Crystal; System; Theory; Effective coordination number of Nb; Mean bond length of Nb [Å]; Effective coordination number of Zr; Mean bond length of Zr [Å]; Effective coordination number of Sr; Mean bond length of Sr [Å]
ZrO2 + 6.25 at.% Sr + 12.5 at.% Nb (cation basis), orthorhombic Pbca, antipolar; stress-free, one quasi-random Zr26Nb4Sr2O64 cell; r2SCAN+rVV10; 6.3; 2.041; 6.7; 2.148; 6.8; 2.396